First-principles data

[PBEsol+DMFT] Fe-Co compound FeCo3 [#166], (11-20) facet, 3.7 Å film: largest screened d-shell local moment in the paramagnetic phase = 2.595 Bohr magnetons, maximum equal-time d-shell moment = 2.811 Bohr magnetons
[PBEsol+DMFT] Nb2Mn3Pt [R-3m]: largest screened d-shell local moment in the paramagnetic phase = 0.585 Bohr magnetons, maximum equal-time d-shell moment = 2.115 Bohr magnetons